Q: What does r²SCAN give for MoO4Pb (space group P2_1/c)?
A: The theoretical bandgap energy is 2.85 eV.